r²SCAN+rVV10 predicts that C22H30FeO4 [P-1] has an electron effective mass mn* (density of states) of 11 m₀, a conduction band effective density of states Nc at 300 K of 9.1e+20 cm^-3, an E_CB2 − E_CB1 of 0.00 eV, a valence band DOS mass of 26 m₀, a Nv at 300 K of 3.4e+21 cm^-3 and an E(VB) − E(VB−1) of 0.02 eV.